First-principles data

We ran r2SCAN+rVV10 with HSE06 band edges on the Pb(111)/ZnO(11−20) (wurtzite structure) interface and found that its Schottky barrier Φ_n is 0.00 eV. We ran r2SCAN+rVV10 with HSE06 band edges on I4/mmm Ba4As2O(001) on F-43m GaSb(110) and found that its band offset VBM(Ba4As2O) − VBM(GaSb) is -0.34 eV and its band offset CBM(Ba4As2O) − CBM(GaSb) is 0.18 eV.